Relaxed structures from a DFT study of Au on Ga's site in GaP (F-43m)

They can include metastable forms and reference structures, such as a clean host or a free molecule. Learned potentials proposed many of the starting structures, and made any amorphous part.

A periodic cell (AuGa127P128, charge -1, net moment 1 μB), relaxed in DD-r2SCAN (10.7% exact exchange):
256
Lattice="-10.8878 10.8878 10.8878 10.8878 -10.8878 10.8878 10.8878 10.8878 -10.8878" pbc="T T T"
Ga 10.878 8.173 -8.155
P 12.244 6.824 -6.786
P 9.511 9.53 -6.796
Ga 10.878 5.454 -5.436
Ga 8.134 8.18 -5.429
Ga 10.874 10.89 -5.438
Ga 8.151 13.612 -5.446
P 6.802 4.081 -4.082
P 12.246 4.09 -4.081
P 9.511 6.813 -4.08
P 6.759 9.535 -4.075
P 9.508 12.247 -4.08
Ga 5.398 13.603 -2.751
Ga 5.441 2.722 -2.72
Ga 10.888 2.723 -2.721
Ga 16.331 2.723 -2.722
Ga 2.722 5.444 -2.722
Ga 8.159 5.444 -2.717
Ga 13.609 5.451 -2.722
Ga 5.398 8.173 -2.692
Ga 10.874 8.171 -2.72
Au 2.721 10.888 -2.722
Ga 8.131 10.888 -2.722
Ga 2.722 16.331 -2.722
P 1.362 1.361 -1.359
P 6.804 1.36 -1.361
P 12.25 1.363 -1.361
P 17.692 1.361 -1.362
P 4.082 4.08 -1.358
P 9.526 4.082 -1.362
P 14.973 4.09 -1.363
P 1.367 6.799 -1.354
P 6.798 6.798 -1.359
P 12.244 6.811 -1.364
P 9.508 9.529 -1.363
P 6.759 12.241 -1.369
P 4.076 14.977 -1.354
P 1.361 17.696 -1.358
P 4.043 9.468 -1.302
P 1.4 12.308 -1.302
Ga 0 0.001 0.002
Ga 5.443 -0.001 0.002
Ga 10.89 -0.001 0
Ga 16.329 0.001 0
Ga 2.724 2.721 0.005
Ga 8.167 2.719 0.001
Ga 13.612 2.727 -0.001
Ga 0.006 5.443 -0.003
Ga 5.445 5.438 0.009
Ga 10.885 5.447 -0.002
Ga 2.737 8.125 0.042
Ga 8.151 8.164 0.002
Ga 0.045 10.917 -0.006
Ga 5.398 10.858 -0.006
Ga 10.874 10.886 -0.005
Ga 8.134 13.595 -0.014
Ga 2.706 13.651 0.042
Ga -0.002 16.338 0.009
Ga 5.437 16.333 -0.003
P 1.358 -1.359 1.368
P 6.805 -1.36 1.36
P 17.69 -1.36 1.359
P -1.362 1.36 1.36
P 4.085 1.359 1.368
P 9.529 1.36 1.359
P 14.97 1.364 1.358
P 1.36 4.077 1.367
P 6.809 4.075 1.367
P 12.248 4.089 1.356
P -1.353 6.806 1.36
P 4.087 6.765 1.401
P 9.523 6.806 1.361
P 1.367 9.52 1.368
P 6.798 9.525 1.368
P 9.511 12.246 1.353
P -1.355 12.25 1.368
P 4.076 12.255 1.367
P 1.356 15.011 1.401
P 6.796 14.97 1.36
P -1.366 17.7 1.367
Ga 5.446 -2.72 2.725
Ga 16.325 -2.719 2.721
Ga 2.722 0 2.729
Ga 8.172 -0.005 2.722
Ga 13.609 0 2.723
Ga 19.047 0.005 2.722
Ga -0.003 2.72 2.725
Ga 5.453 2.715 2.733
Ga 10.894 2.719 2.721
Ga 16.333 2.731 2.716
Ga -2.718 5.448 2.718
Ga 2.724 5.419 2.747
Ga 8.169 5.439 2.727
Ga 13.612 5.469 2.697
Ga 0.006 8.169 2.723
Ga 5.445 8.157 2.729
Ga 10.885 8.168 2.72
Ga -2.716 10.893 2.722
Ga 2.722 10.888 2.722
Ga 8.159 10.883 2.722
Ga -0.002 13.618 2.729
Ga 5.437 13.607 2.723
Ga -2.726 16.336 2.727
Ga 2.719 16.357 2.747
P 14.975 4.123 4.043
P 6.808 -4.082 4.084
P 17.684 -4.082 4.084
P 4.087 -1.358 4.089
P 9.533 -1.363 4.076
P 14.964 -1.367 4.077
P 1.356 1.358 4.089
P 6.82 1.358 4.091
P 12.255 1.368 4.077
P 17.685 1.363 4.076
P -1.365 4.082 4.084
P 4.087 4.064 4.102
P 9.535 4.082 4.084
P -4.079 6.813 4.078
P 1.36 6.799 4.089
P 6.809 6.799 4.091
P 12.248 6.811 4.077
P -1.359 9.528 4.085
P 4.082 9.524 4.086
P 9.526 9.528 4.084
P -4.083 12.248 4.084
P 6.802 12.248 4.085
P 1.361 12.252 4.086
P -1.366 14.976 4.091
P 4.083 14.977 4.089
Ga 5.446 -5.441 5.446
Ga 16.325 -5.445 5.447
Ga 13.594 -2.763 5.403
Ga 8.18 -2.724 5.442
Ga 5.456 -0.002 5.449
Ga 13.625 2.763 5.403
Ga -0.003 5.441 5.446
Ga 10.894 5.445 5.447
Ga -2.72 8.169 5.443
Ga 2.724 8.161 5.445
Ga 8.167 8.165 5.447
Ga 0.002 10.889 5.445
Ga 5.441 10.886 5.445
Ga -2.724 13.611 5.447
Ga 2.719 13.615 5.445
Ga 8.164 13.607 5.443
Ga 2.722 -2.71 5.456
Ga 10.933 -0.029 5.451
Ga 16.286 0.03 5.451
Ga 2.721 2.71 5.456
Ga 8.197 2.708 5.458
Ga 5.453 5.434 5.452
P 12.288 -1.42 6.746
P 14.931 1.42 6.746
P 6.805 -6.806 6.806
P 4.087 -4.077 6.808
P 9.533 -4.09 6.804
P 14.964 -4.089 6.799
P 1.354 -1.355 6.811
P 6.823 -1.359 6.807
P 4.089 1.355 6.811
P 9.572 1.353 6.813
P -4.09 4.09 6.804
P 1.356 4.077 6.808
P 6.82 4.075 6.808
P 12.255 4.089 6.799
P -1.362 6.806 6.806
P 4.085 6.798 6.807
P 9.529 6.807 6.806
P -4.084 9.528 6.805
P 1.362 9.525 6.806
P 6.804 9.527 6.806
P -1.361 12.249 6.806
P 4.081 12.251 6.806
Ga 10.933 -2.715 8.137
Ga 10.89 -8.166 8.165
Ga 8.172 -5.444 8.161
Ga 5.456 -2.717 8.164
Ga 2.722 0 8.166
Ga 8.2 0 8.166
Ga -0.013 2.717 8.164
Ga 5.456 2.717 8.168
Ga 10.933 2.715 8.195
Ga -2.729 5.444 8.161
Ga 2.722 5.437 8.166
Ga 8.172 5.444 8.171
Ga -5.447 8.166 8.165
Ga 0 8.165 8.165
Ga 5.443 8.165 8.167
Ga 10.89 8.166 8.168
Ga -8.166 10.888 8.166
Ga -2.722 10.888 8.166
Ga 2.722 10.888 8.166
Ga 8.165 10.888 8.166
P 9.529 -6.807 9.526
P 6.82 -4.075 9.524
P 4.089 -1.355 9.521
P 9.572 -1.353 9.519
P 1.354 1.355 9.521
P 6.823 1.359 9.525
P -1.377 4.075 9.524
P 4.087 4.077 9.524
P 9.533 4.09 9.529
P -4.086 6.807 9.526
P 1.358 6.798 9.525
P 6.805 6.806 9.526
P -6.807 9.527 9.529
P -1.361 9.527 9.526
P 4.081 9.525 9.527
P 9.527 9.528 9.527
Ga 8.167 -8.165 10.885
Ga 5.453 -5.433 10.881
Ga 2.721 -2.71 10.876
Ga 8.197 -2.708 10.874
Ga 5.456 0.002 10.883
Ga 2.722 2.71 10.876
Ga 8.18 2.724 10.89
Ga -0.009 5.434 10.881
Ga 5.446 5.441 10.886
Ga -8.169 8.167 10.893
Ga -2.724 8.165 10.885
Ga 2.719 8.161 10.887
Ga 8.164 8.169 10.889
P 6.809 -6.799 12.241
P 4.087 -4.064 12.23
P 1.356 -1.358 12.243
P 6.82 -1.358 12.241
P 4.087 1.358 12.243
P 1.356 4.064 12.23
P 6.808 4.082 12.248
P -1.366 6.799 12.241
P 4.083 6.799 12.243
P 1.361 9.524 12.246
P -6.805 6.811 12.255
Ga 5.453 -2.715 13.6
Ga 2.722 0 13.603
Ga -0.01 2.715 13.6
Ga 5.446 2.72 13.607
Ga -2.726 5.439 13.606
Ga 2.719 5.419 13.585
Ga -0.002 8.157 13.604
P 1.356 6.765 14.931
P 4.085 -1.359 14.964
P 1.358 1.359 14.964
P -1.366 4.075 14.966
P 4.083 4.077 14.965
Ga 5.445 -5.437 16.323
Ga 2.724 -2.721 16.327
Ga 0 -0.001 16.331
Ga 5.443 0.001 16.331
Ga 2.719 2.721 16.327
Ga -0.002 5.438 16.323
P 4.082 -4.08 17.69
P 1.362 -1.361 17.691
P -1.361 1.36 17.693
P 4.081 1.361 17.691
P 1.361 4.08 17.69

A periodic cell (AuGa127P128, charge -2), relaxed in DD-r2SCAN (10.7% exact exchange):
256
Lattice="-10.8878 10.8878 10.8878 10.8878 -10.8878 10.8878 10.8878 10.8878 -10.8878" pbc="T T T"
Ga 10.873 8.181 -8.148
Ga 8.166 10.888 -8.144
P 12.242 6.811 -6.799
P 9.522 9.531 -6.785
P 6.809 12.245 -6.785
Ga 10.873 5.462 -5.429
Ga 8.119 8.178 -5.432
Ga 13.592 8.181 -5.429
Ga 5.455 10.841 -5.432
Ga 5.458 16.314 -5.429
P 6.804 4.09 -4.083
P 12.246 4.088 -4.081
P 9.522 6.825 -4.078
P 14.966 6.807 -4.081
P 6.781 9.504 -4.106
P 12.229 9.531 -4.078
P 4.102 12.245 -4.078
P 6.809 14.951 -4.078
P 4.085 17.688 -4.081
Ga 5.455 8.178 -2.768
Ga 5.445 2.729 -2.725
Ga 10.886 2.729 -2.718
Ga 13.618 5.436 -2.713
Ga 8.166 5.465 -2.722
Ga 10.876 8.178 -2.675
Ga 2.743 10.888 -2.722
Au 8.165 10.888 -2.722
Ga 5.455 13.598 -2.675
Ga 2.713 16.34 -2.713
P 1.36 1.361 -1.36
P 6.808 1.364 -1.364
P 12.248 1.362 -1.361
P 17.696 1.358 -1.357
P 4.085 4.088 -1.363
P 9.527 4.09 -1.36
P 14.981 4.073 -1.359
P 1.365 6.807 -1.363
P 6.809 6.825 -1.365
P 12.268 6.786 -1.358
P 4.102 9.531 -1.365
P 1.368 12.249 -1.36
P 4.063 14.99 -1.358
P 9.55 9.504 -1.338
P 6.781 12.272 -1.337
Ga -0.002 0.003 0.007
Ga 16.333 -0.003 0.007
Ga 2.727 2.727 -0.004
Ga 8.169 2.729 -0.001
Ga 13.615 2.718 0.005
Ga 0.005 5.45 -0.004
Ga 10.895 5.447 0.007
Ga 5.458 5.462 -0.014
Ga 2.739 8.181 -0.014
Ga 8.212 8.178 -0.012
Ga 13.607 8.159 0.007
Ga 10.876 10.841 -0.012
Ga 0.007 10.891 -0.001
Ga 5.455 10.935 -0.011
Ga 2.724 13.617 0.007
Ga 8.119 13.598 -0.011
Ga -0.005 16.338 0.005
Ga 5.436 16.329 0.007
P 6.809 9.531 1.342
P 9.522 12.245 1.342
P 1.358 -1.359 1.366
P 6.805 -1.362 1.361
P 17.692 -1.361 1.368
P -1.361 1.362 1.368
P 4.093 1.363 1.351
P 9.527 1.362 1.361
P 14.973 1.359 1.366
P 1.366 4.088 1.355
P 6.807 4.088 1.359
P 12.253 4.077 1.366
P 4.089 6.811 1.355
P 9.529 6.786 1.381
P 1.365 9.529 1.359
P -1.36 12.249 1.361
P 4.063 12.251 1.381
P 1.355 14.976 1.366
P -1.363 17.695 1.366
Ga 5.438 -2.718 2.728
Ga 2.73 0.009 2.714
Ga 8.166 0 2.722
Ga 13.601 -0.009 2.714
Ga 0.007 2.729 2.725
Ga 5.448 2.727 2.716
Ga 10.893 2.718 2.728
Ga 16.346 2.707 2.74
Ga 8.175 5.436 2.731
Ga 13.617 5.436 2.73
Ga -2.713 5.452 2.714
Ga 2.729 5.452 2.714
Ga 0.005 8.17 2.716
Ga 5.458 8.181 2.704
Ga 10.895 8.159 2.719
Ga -2.722 10.888 2.722
Ga 2.713 10.897 2.731
Ga 8.166 10.888 2.701
Ga -0.005 13.615 2.728
Ga 5.436 13.617 2.719
Ga 2.714 16.34 2.73
P 6.803 -4.072 4.094
P 4.078 -1.359 4.086
P 9.528 -1.361 4.083
P 14.951 -1.363 4.064
P 1.38 1.364 4.064
P 6.804 1.361 4.083
P 12.253 1.359 4.086
P -1.359 4.103 4.064
P 4.089 4.088 4.078
P 9.528 4.073 4.094
P 14.977 4.077 4.089
P -4.081 6.8 4.086
P 1.366 6.811 4.078
P 6.807 6.807 4.078
P 12.253 6.8 4.089
P -1.361 9.526 4.083
P 4.085 9.529 4.078
P 9.527 9.526 4.076
P -4.083 12.25 4.083
P 6.804 12.249 4.076
P 1.35 12.251 4.094
P -1.363 14.976 4.086
P 4.078 14.976 4.089
Ga 5.438 -5.438 5.448
Ga 13.612 -2.729 5.437
Ga 5.436 0.003 5.446
Ga 10.895 -0.003 5.446
Ga 2.719 2.729 5.437
Ga 0.007 5.441 5.437
Ga 5.448 5.45 5.439
Ga 10.893 5.438 5.448
Ga -2.719 8.159 5.446
Ga 2.727 8.17 5.439
Ga 8.169 8.167 5.437
Ga 5.445 10.891 5.437
Ga 10.886 10.884 5.437
Ga -2.726 13.617 5.446
Ga 2.716 13.615 5.448
Ga 8.162 13.608 5.437
Ga 8.164 -2.716 5.45
Ga -0.012 0.047 5.456
Ga -2.676 2.71 5.456
Ga 8.167 2.716 5.45
Ga 13.627 2.707 5.459
Ga -5.438 10.887 5.45
Ga -0.006 10.889 5.45
P 6.804 -6.805 6.804
P 9.528 -4.083 6.805
P 14.951 -4.102 6.803
P 6.801 -1.358 6.808
P 12.255 -1.361 6.805
P -1.338 1.384 6.782
P 4.076 1.362 6.805
P 9.53 1.358 6.808
P 1.38 4.102 6.803
P 6.804 4.083 6.805
P 12.253 4.08 6.807
P -1.361 6.798 6.805
P 4.093 6.815 6.803
P 9.527 6.805 6.804
P -4.08 9.523 6.808
P 1.36 9.526 6.805
P 6.808 9.53 6.802
P -6.805 12.25 6.805
P 4.083 12.249 6.804
P 9.523 12.246 6.802
P -1.365 12.252 6.808
Ga -0.012 2.71 8.119
Ga 13.601 -5.452 8.157
Ga 8.166 -5.444 8.166
Ga 5.436 -2.72 8.17
Ga 10.895 -2.72 8.163
Ga 2.7 0 8.166
Ga 8.166 0 8.166
Ga 5.436 2.72 8.163
Ga 10.895 2.72 8.17
Ga -2.722 5.422 8.166
Ga 8.166 5.444 8.166
Ga 2.73 5.452 8.157
Ga -5.443 8.159 8.17
Ga -0.002 8.159 8.163
Ga 5.45 8.172 8.165
Ga 10.881 8.172 8.167
Ga -8.166 10.888 8.166
Ga -2.722 10.888 8.166
Ga 2.722 10.888 8.166
Ga 8.166 10.888 8.166
Ga 5.45 13.604 8.167
P 9.527 -6.805 9.528
P 6.804 -4.083 9.527
P 4.076 -1.361 9.528
P 9.53 -1.358 9.524
P 1.341 1.357 9.523
P 6.801 1.358 9.524
P -1.366 4.063 9.523
P 4.078 4.08 9.525
P 9.528 4.083 9.527
P -4.084 6.798 9.528
P 1.358 6.8 9.525
P 6.804 6.805 9.528
P 12.238 6.815 9.529
P -6.805 9.526 9.527
P -1.365 9.523 9.524
P 4.083 9.527 9.528
P 9.523 9.53 9.531
Ga 8.169 -8.167 10.895
Ga 5.448 -5.45 10.893
Ga 8.167 -2.716 10.882
Ga 5.436 -0.003 10.887
Ga 2.704 2.707 10.873
Ga 8.164 2.716 10.882
Ga -0.015 5.426 10.873
Ga 5.438 5.438 10.884
Ga -8.172 8.17 10.893
Ga -2.726 8.159 10.887
Ga 2.716 8.161 10.884
Ga 8.162 8.167 10.895
Ga -5.438 10.889 10.882
Ga -0.006 10.887 10.882
P 9.528 -4.072 12.239
P 6.804 -1.361 12.249
P 4.078 1.359 12.247
P 1.355 4.077 12.243
P 6.803 4.073 12.239
P -1.363 6.8 12.247
P 4.078 6.8 12.243
P 1.35 9.525 12.239
P 6.807 -6.807 12.254
P 4.089 -4.088 12.254
P 1.38 -1.363 12.268
P -4.086 4.103 12.269
P -6.81 6.811 12.254
Ga 5.448 -2.727 13.616
Ga 2.73 -0.009 13.618
Ga -0.015 2.707 13.592
Ga 5.438 2.718 13.604
Ga 2.714 5.436 13.602
Ga 8.156 5.436 13.602
Ga -2.732 5.452 13.619
Ga -0.005 8.161 13.604
Ga 5.436 8.159 13.613
P 4.093 -1.363 14.981
P 1.358 1.359 14.966
P -1.363 4.08 14.966
P 4.078 4.077 14.966
P 1.355 6.8 14.966
P 6.802 6.785 14.952
Ga 2.727 -2.727 16.336
Ga 2.716 2.718 16.327
Ga -0.005 5.438 16.327
Ga 5.436 5.447 16.325
P 1.36 -1.361 17.692
P 1.35 4.073 17.691
Ga -0.006 2.716 19.053

A periodic cell (AuGa127P128, net moment 2 μB), relaxed in r2SCAN:
256
Lattice="-10.9039 10.9039 10.9039 10.9039 -10.9039 10.9039 10.9039 10.9039 -10.9039" pbc="T T T"
P 9.539 9.54 -6.823
Ga 5.453 5.453 -5.453
Ga 8.178 8.179 -5.458
P 6.823 4.094 -4.093
P 12.266 4.09 -4.09
P 4.093 6.823 -4.093
P 9.543 6.818 -4.093
P 6.817 9.544 -4.093
P 4.089 12.267 -4.09
Ga 5.461 2.735 -2.728
Ga 10.903 2.727 -2.726
Ga 16.356 2.724 -2.723
Ga 2.734 5.461 -2.728
Ga 8.183 5.457 -2.727
Ga 13.628 5.454 -2.727
Ga 5.456 8.183 -2.727
Ga 10.905 8.18 -2.729
Ga 2.727 10.903 -2.726
Ga 8.18 10.906 -2.729
Ga 5.453 13.629 -2.727
Ga 2.723 16.357 -2.723
P 6.817 1.366 -1.363
P 12.266 1.365 -1.362
P 4.133 4.134 -1.37
P 9.542 4.092 -1.363
P 14.991 4.09 -1.363
P 1.365 6.818 -1.364
P 6.833 6.834 -1.365
P 12.266 6.817 -1.363
P 4.092 9.543 -1.363
P 9.546 9.546 -1.365
P 1.364 12.267 -1.362
P 6.816 12.267 -1.363
P 4.089 14.992 -1.363
P 1.443 1.444 -1.347
Ga 5.454 0.004 0.002
Ga 10.903 0 -0.001
Ga 8.179 2.729 0
Ga 13.628 2.729 0.002
Ga 2.781 2.781 -0.011
Ga 0.003 5.454 0.002
Ga 5.479 5.479 0.001
Ga 10.904 5.455 0.002
Ga 2.728 8.18 0
Ga 8.188 8.189 0.003
Ga -0.001 10.904 -0.001
Ga 5.455 10.904 0.002
Ga 2.728 13.629 0.002
P 1.37 -1.371 1.372
P 6.816 -1.363 1.362
P 12.266 -1.363 1.362
P -1.371 1.371 1.372
P 4.097 1.375 1.36
P 9.541 1.363 1.362
P 14.99 1.363 1.362
P 1.374 4.097 1.36
P 6.82 4.095 1.363
P 12.266 4.092 1.366
P -1.364 6.817 1.362
P 4.094 6.821 1.363
P 9.544 6.819 1.366
P 1.362 9.541 1.362
P 6.818 9.544 1.366
P -1.363 12.266 1.362
P 4.092 12.267 1.366
P 1.363 14.991 1.362
Ga 5.452 -2.725 2.724
Ga 10.903 -2.725 2.725
Ga 2.724 0.007 2.708
Ga 8.179 -0.001 2.725
Ga 13.628 0.001 2.725
Ga 19.082 -0.007 2.708
Ga 0.007 2.725 2.708
Ga 5.458 2.729 2.726
Ga 10.904 2.725 2.725
Ga 16.354 2.725 2.724
Ga -2.726 5.453 2.724
Ga 2.728 5.458 2.726
Ga 8.181 5.454 2.728
Ga 13.628 5.456 2.731
Ga -0.002 8.179 2.725
Ga 5.453 8.182 2.728
Ga 10.904 8.18 2.733
Ga -2.726 10.903 2.725
Ga 2.725 10.904 2.725
Ga 8.18 10.904 2.733
Ga 0 13.628 2.725
Ga 5.455 13.628 2.731
Ga 2.725 16.355 2.724
Ga -0.008 19.083 2.708
P 6.815 -4.09 4.09
P 12.266 -4.086 4.088
P 4.089 -1.362 4.084
P 9.541 -1.363 4.089
P 14.989 -1.362 4.088
P 1.363 1.364 4.08
P 6.817 1.362 4.088
P 12.266 1.363 4.089
P 17.717 1.362 4.084
P -1.362 4.09 4.084
P 4.089 4.09 4.087
P 9.541 4.086 4.088
P 14.992 4.09 4.09
P -4.091 6.815 4.09
P 1.362 6.818 4.088
P 6.813 6.814 4.088
P 12.266 6.819 4.099
P -1.364 9.541 4.089
P 4.086 9.541 4.088
P 9.542 9.542 4.098
P -4.087 12.266 4.088
P 1.363 12.266 4.089
P 6.819 12.267 4.099
P -1.363 14.99 4.088
P 4.089 14.993 4.09
P 1.361 17.718 4.084
Ga 2.724 -2.724 5.444
Ga -0.001 0 5.441
Ga 5.451 0.001 5.449
Ga 16.355 -0.001 5.449
Ga -2.725 2.724 5.444
Ga 2.725 2.725 5.446
Ga 0.001 5.452 5.449
Ga -0.002 16.356 5.449
Ga 5.453 -5.453 5.453
Ga 10.904 -5.447 5.451
Ga 8.177 -2.726 5.452
Ga 13.629 -2.723 5.452
Ga 10.903 0 5.453
Ga 8.178 2.723 5.452
Ga 13.629 2.726 5.452
Ga 10.902 5.448 5.452
Ga -5.454 5.453 5.453
Ga 5.45 5.451 5.451
Ga -2.726 8.178 5.452
Ga 2.723 8.179 5.452
Ga 8.174 8.175 5.454
Ga -5.448 10.905 5.451
Ga -0.001 10.904 5.453
Ga 5.447 10.903 5.452
Ga -2.724 13.629 5.452
Ga 2.725 13.63 5.452
P 6.816 -6.816 6.82
P 12.274 -6.803 6.811
P 4.087 -4.088 6.812
P 9.54 -4.088 6.816
P 1.362 -1.362 6.809
P 6.813 -1.363 6.814
P 12.266 -1.362 6.816
P -1.363 1.362 6.809
P 4.085 1.36 6.811
P 9.541 1.362 6.816
P -4.088 4.088 6.812
P 1.36 4.086 6.811
P 6.809 4.081 6.811
P 12.267 4.088 6.816
P -6.817 6.817 6.82
P -1.364 6.814 6.814
P 4.08 6.81 6.811
P 9.533 6.803 6.811
P -4.089 9.541 6.816
P 1.361 9.541 6.816
P 6.803 9.533 6.811
P -6.804 12.275 6.811
P -1.363 12.267 6.816
P 4.088 12.267 6.816
Ga 10.928 -8.173 8.192
Ga 8.18 -5.453 8.181
Ga 5.449 -2.725 8.177
Ga 10.903 -2.725 8.179
Ga 2.723 -0.002 8.175
Ga 8.176 0.001 8.178
Ga -0.003 2.724 8.175
Ga 5.446 2.721 8.176
Ga 10.903 2.725 8.179
Ga 2.72 5.447 8.176
Ga 8.168 5.443 8.176
Ga -2.726 5.45 8.177
Ga -5.453 8.18 8.181
Ga 0 8.177 8.178
Ga 5.442 8.169 8.176
Ga 10.879 8.174 8.192
Ga -8.174 10.929 8.192
Ga -2.726 10.904 8.179
Ga 2.725 10.904 8.179
Ga 8.173 10.879 8.192
P 9.546 -6.814 9.543
P 6.813 -4.088 9.541
P 4.086 -1.363 9.54
P 9.539 -1.363 9.541
P 1.357 1.358 9.539
P 6.811 1.361 9.541
P -1.364 4.087 9.54
P 4.069 4.07 9.538
P 9.538 4.086 9.54
P -4.089 6.814 9.541
P 1.36 6.812 9.541
P 6.77 6.77 9.533
P 12.26 6.814 9.543
P -6.815 9.547 9.543
P -1.364 9.539 9.541
P 4.085 9.538 9.54
P 6.814 12.261 9.543
P 9.46 9.46 9.558
Ga 8.181 -8.182 10.898
Ga 5.449 -5.45 10.902
Ga 2.724 -2.724 10.905
Ga 8.175 -2.725 10.905
Ga -0.001 0 10.906
Ga 5.448 -0.001 10.906
Ga -2.725 2.724 10.905
Ga 2.714 2.715 10.906
Ga 8.175 2.724 10.904
Ga -0.001 5.449 10.906
Ga 5.424 5.424 10.905
Ga 10.899 5.449 10.906
Ga -5.451 5.45 10.902
Ga 8.122 8.123 10.893
Ga -8.182 8.182 10.898
Ga -2.725 8.175 10.905
Ga 2.724 8.175 10.904
Ga 5.449 10.9 10.906
P 6.813 -6.814 12.267
P 4.087 -4.088 12.27
P 1.362 -1.363 12.271
P 6.811 -1.363 12.27
P -1.363 1.363 12.271
P 4.084 1.36 12.27
P -4.089 4.088 12.269
P 1.359 4.085 12.27
P 6.809 4.083 12.267
P -6.815 6.814 12.267
P -1.363 6.812 12.269
P 4.082 6.809 12.267
P 9.528 6.807 12.264
P 6.806 9.529 12.264
Ga 5.447 -2.724 13.635
Ga 2.723 0 13.637
Ga -0.001 2.724 13.637
Ga 5.45 2.722 13.632
Ga -2.725 5.448 13.635
Ga 8.174 5.446 13.63
Ga 2.722 5.45 13.631
Ga 5.445 8.175 13.63
P 4.084 -1.363 15.002
P 1.361 1.362 15.002
P -1.364 4.084 15.002
P 4.089 4.09 14.992
P 6.814 6.814 14.99
Ga 2.716 -2.717 16.375
Ga -0.001 0 16.372
Ga -2.717 2.717 16.375
Ga 2.728 2.729 16.358
P 1.354 -1.354 17.75
P -1.355 1.354 17.75
Au 0 0 21.69
